an In₆Ni₃Pd(112̄0) slab (P3m1, no. 156) (4.4 Å thick layer) was studied in r2SCAN (remark: doubtful), where its density of states within about 0.2 eV of the Fermi level equals 0.547 states/eV per atom.
The Fe_Zn defect in ZnCoBa₂N (P4/mmm, no. 123) (substitution level 1/6) was studied in r2SCAN (remark: doubtful), where its lattice constant a equals 5.818 Å, its lattice constant c equals 3.582 Å, its mean distance from the doped site to its 10 nearest neighbours equals 3.434 Å and its change in volume per atom equals 2.472 %.
a Sn₂Au₅Sb₂(010) slab (C2/m, no. 12) (4.4 Å thick layer) was studied in HSE06 (remark: doubtful: it includes the strain energy of another functional's geometry), where its surface energy equals 0.29 J/m².
The As_Fe defect (next to 4 Fe and 4 Ga) in D03 GaFe₃ (substitution level 1/24) was studied in r2SCAN+rVV10, where its substitution energy equals 0.77 eV.
La substituting for Sc (8-fold site) in Sc4AgZnGa2 (R-3m) (1 in 16) was studied in HSE06 (remark: doubtful: it includes the strain energy of another functional's geometry), where its substitution energy equals 0.88 eV.
Within HISS, a Ga₂InSb₃(110) slab (Cmc2₁, no. 36) (8.6 Å thick layer) is found to have an electron affinity of 3.62 eV.
silicon diselenide (I4̄2d, no. 122) was studied in r2SCAN, where its density equals 3.894 g/cm³, its mean distance to the nearest neighbour equals 2.289 Å and its mean distance from Si to its 4 nearest neighbours equals 2.289 Å. Measurements on SiSe2 (Ibam) find a density of 3.65 g/cm³.
Si substituting for Al in Fe2CoAl (F-43m) (1 in 8) was studied in PBEsol, where its substitution energy equals -0.77 eV.
a GaCo₄Se₈(001) slab (F4̄3m, no. 216) (5.0 Å thick layer) was studied in r2SCAN+rVV10, where its surface energy equals 0.55 J/m².
Cd3Hg2STe4 (P1) was studied in vdW-DF2 (remark: doubtful: it includes the strain energy of another functional's geometry), where its formation energy equals -0.23 eV per atom.
Within r2SCAN, a Zn₂Ag₅Ba(010) slab (Immm, no. 71) (7.6 Å thick layer) is found to have a work function of 3.49 eV.
Within r2SCAN, a neutral O vacancy (next to 2 Ge and 1 Pd) in a sheet of Pd2GeO6 (27-atom cell) (remark: doubtful) is found to have an electron affinity of 6.36 eV.
Within HSE03, a HfY₂P₃(100) slab (I4/mmm, no. 139) (11.6 Å thick layer) is found to have a work function of 3.40 eV.
The Ta_In defect (6-fold site) in In₃Ni₂ (P3̄m1, no. 164) (substitution level 1/18) was studied in HSE06 (remark: doubtful), where its substitution energy equals 1.07 eV.
Within MS-PBEl, a nickel bismuthide(100) slab (Cmcm, no. 63) (9.2 Å thick layer) (remark: doubtful) is found to have a density of states within about 0.2 eV of the Fermi level of 0.595 states/eV per atom.
A neutral Hg interstitial in HgZnSe2 (P3m1) (48-atom cell, from the pure elements) was studied in PBEsol, where its formation energy equals 1.30 eV.
Within LDA, a neutral He interstitial in KAgRuF6 (P312) (27-atom cell) (remark: doubtful: the cells may differ in a second way, such as a distortion that only some of them made, so their differences needn't come from the stated change) is found to have a largest spin moment on one atom of 1.481 μB.
Within WC, the Ni_Co defect (site 4 of 4) in Co₃Rh (R3̄m, no. 166) (doped with 16.7% nickel) is found to have a density of states within about 0.4 eV of the Fermi level of 1.287 states/eV per atom, a spin polarisation near the Fermi level of -38.41 %, a net spin moment of the cell of 10.06 μB and a largest spin moment on one atom of 1.745 μB.
Within HSEsol, an americium oxychloride(100) slab (P4/nmm, no. 129) (9.9 Å thick layer) is found to have a largest spin moment on one atom of 5.389 μB.
Pd₂Y₃ (P4/mbm, no. 127) was studied in r2SCAN, where its density of states within about 0.2 eV of the Fermi level equals 0.807 states/eV per atom.
The (010) surface of Ir5Rh4 (Immm) (8.1 Å film) was studied in N12 (remark: doubtful: it includes the strain energy of another functional's geometry), where its surface energy equals 3.06 J/m².
Within optB88-vdW, barium manganite (R3m, no. 160) is found to have a largest spin moment on one atom of 2.540 μB. In experiments on BaMnO3 (hexagonal, P63/mmc), the ordered moment is 3 μB (for Mn, 1.8 K).
Within r2SCAN, a (001) film of Ta2Pt4Ni3 (about 8 Å thick (on the ordered crystal's own axes)) is found to have a density of states within about 0.2 eV of the Fermi level of 0.911 states/eV per atom.
The neutral Ni_Pt defect (next to 6 Ni and 6 Pt) in Ni₃Pt₄Co (C2/m, no. 12) (24-atom supercell) was studied in r2SCAN, where its mean outward shift of the defect site's first shell of neighbours equals -0.040 Å and its largest shift of a host atom equals 0.060 Å.
a Cu₈Au₂Si(100) slab (C2/m, no. 12) (12.7 Å thick layer) was studied in PBEsol, where its surface energy equals 1.59 J/m².
The (100) surface of ScGeTaO6 (P42nm) (9.3 Å film) was studied in HSEsol, where its electron affinity equals 4.68 eV.
a Zn₂KRbP₂(112̄0) slab (P3̄m1, no. 164) (6.1 Å thick layer) was studied in r2SCAN+rVV10, where its ionization energy equals 3.99 eV.
A 2D sheet of VMoSeTe₃ (C2/m, no. 12) (2L) was studied in HSE06, where its work function equals 5.03 eV.
Si₂GeSn (P1, no. 1) was studied in r2SCAN, where its lattice constant a equals 4.078 Å, its lattice constant b equals 6.703 Å and its lattice constant c equals 7.643 Å.
Within vdW-DF-C09, an Al₇Ag₃(110) slab (C2/m, no. 12) (8.7 Å thick layer) (remark: doubtful: it includes the strain energy of another functional's geometry) is found to have a surface energy of 1.19 J/m².
Within r2SCAN, Bi₂AuPd₃Sb₆ (R3̄, no. 148) is found to have a lattice constant a of 9.484 Å and a lattice constant c of 11.26 Å.
a ruthenium monoboride(010) slab (Immm, no. 71) (9.8 Å thick layer) was studied in PBEsol, where its work function equals 5.53 eV.